| Formula | Space group | Case | Functional | Remark | Result |
|---|---|---|---|---|---|
| Hf$_8$NiCo$_3$ | P4/mmm | +0.75% biaxial strain in the (001) plane | r2SCAN meta-GGA | - | density of states within about 0.4 eV of the Fermi level 0.833 states/eV per atom; spin polarisation near the Fermi level -6.10 %; largest spin moment on one atom 1.506 μB; energy relative to the unstrained cell 1.394 meV/atom; mean in-plane stress, positive in tension 1.336 GPa |
| Hf$_7$AlC$_2$N$_2$ | Pmm2 | +3% biaxial strain in the (001) plane | WC | - | density of states within about 0.4 eV of the Fermi level 0.512 states/eV per atom |
| Ti$_3$Co$_2$Si$_3$ | Cmcm | +2.4% uniaxial strain along [010] | DFT (PBEsol) | - | density of states within about 0.4 eV of the Fermi level 0.787 states/eV per atom; energy relative to the unstrained cell 4.398 meV/atom; uniaxial stress, positive in tension 4.660 GPa |
| V$_4$O$_9$ | Pnma | +1% uniaxial strain along [010] | DFT (PBEsol) | - | density of states within about 0.4 eV of the Fermi level 0.322 states/eV per atom; spin polarisation near the Fermi level 51.87 %; largest spin moment on one atom 0.769 μB; energy relative to the unstrained cell 0.914 meV/atom; uniaxial stress, positive in tension 2.529 GPa |
| Ti8C2N3 | C2/m | +0.75% biaxial strain in the (001) plane | r2SCAN meta-GGA | - | density of states within about 0.4 eV of the Fermi level 0.515 states/eV per atom; energy relative to the unstrained cell 1.627 meV/atom; mean in-plane stress, positive in tension 3.029 GPa |
| CeNiAlGa$_3$ | Cmcm | on the lattice of CeNiAlSi3 | MS1 | - | density of states within about 0.4 eV of the Fermi level 0.998 states/eV per atom |
| Nb$_3$SnTe$_6$ | P6$_3$22 | - | DFT (PBEsol) | - | density of states within about 0.4 eV of the Fermi level 0.505 states/eV per atom |
| Ag$_2$BiF$_8$ | C2/m | - | rev-vdW-DF2 | - | density of states within about 0.4 eV of the Fermi level 0.381 states/eV per atom |
| In4Al2N5As | P3m1 | on the lattice of In4Ga2N5As | OFR2 | - | density of states within about 0.4 eV of the Fermi level 0.185 states/eV per atom |
| BaCa$_3$Rh$_6$Cu$_2$ | R3m | - | r2SCAN+rVV10 | - | density of states within about 0.4 eV of the Fermi level 0.821 states/eV per atom |
| La$_5$Cd$_2$Sn | I4/mcm | -2.4% biaxial strain in the (001) plane | HSE12s | - | density of states within about 0.4 eV of the Fermi level 1.133 states/eV per atom; energy relative to the unstrained cell 6.429 meV/atom; mean in-plane stress, positive in tension -1.157 GPa |
| NpNi$_2$ | R$\bar{3}$m | - | SCAN+rVV10 | - | density of states within about 0.4 eV of the Fermi level 1.831 states/eV per atom; largest spin moment on one atom 3.587 μB |
| Ir$_2$CoNiSi$_2$ | P3m1 | - | optB88-vdW | - | density of states within about 0.4 eV of the Fermi level 0.562 states/eV per atom |
| Fe$_5$Ge$_7$ | I4mm | - | r2SCAN meta-GGA | doubtful | density of states within about 0.4 eV of the Fermi level 0.477 states/eV per atom; spin polarisation near the Fermi level -48.50 %; largest spin moment on one atom 2.195 μB |
| ScCo$_2$C | P6$_2$22 | +2.4% uniaxial strain along [1-100] | DFT-LDA | - | density of states within about 0.4 eV of the Fermi level 0.898 states/eV per atom |
| WPt$_3$Se$_8$ | C2/m | - | rSCAN | - | density of states within about 0.4 eV of the Fermi level 0.346 states/eV per atom |
| Ga5Te6 | C2/m | - | HSE06 hybrid DFT | - | density of states within about 0.4 eV of the Fermi level 0.255 states/eV per atom |
| Li$_{14}$MnCuO$_9$ | P3 | +3% biaxial strain in the (0001) plane, other dimensions held | r2SCAN meta-GGA | doubtful: the run may have ended in a false, metastable or unconverged electronic or spin state | density of states within about 0.4 eV of the Fermi level 0.305 states/eV per atom; spin polarisation near the Fermi level -4.76 %; largest spin moment on one atom 3.760 μB; energy relative to the unstrained cell 11.43 meV/atom; mean in-plane stress, positive in tension 5.434 GPa |
| IrAl$_2$BiO$_8$ | Cmmm | on the lattice of IrIn2BiO8 | DFT-LDA | - | density of states within about 0.4 eV of the Fermi level 0.385 states/eV per atom; spin polarisation near the Fermi level -1.52 %; largest spin moment on one atom 0.593 μB |
| RhMnNi$_2$Se$_8$ | C2/m | - | vdW-DF2 | not the ground state | density of states within about 0.4 eV of the Fermi level 0.472 states/eV per atom; spin polarisation near the Fermi level -12.46 %; largest spin moment on one atom 2.668 μB |
| CoPt$_2$Pd$_5$ | I4/mmm | spins alternating (110) planes | r2SCAN meta-GGA | doubtful: the cells may be in different spin or electronic states, so their differences needn't come from the stated change | density of states within about 0.4 eV of the Fermi level 1.399 states/eV per atom |
| PdFe$_8$Pt$_3$ | P2/m | - | DFT (PBEsol) | - | density of states within about 0.4 eV of the Fermi level 1.055 states/eV per atom; spin polarisation near the Fermi level -33.77 %; shear modulus (Hill average) 63.56 GPa; Young's modulus (Hill average) 172.1 GPa; largest spin moment on one atom 2.807 μB; Poisson's ratio (Hill average) 0.353 |
| PdNi$_6$Sn$_4$ | P3m1 | - | r2SCAN-L | - | density of states within about 0.4 eV of the Fermi level 0.588 states/eV per atom |
| C14 Laves phase TaCo$_2$ | - | +1.5% uniaxial strain along [11-20] | DFT-LDA | - | density of states within about 0.4 eV of the Fermi level 1.439 states/eV per atom |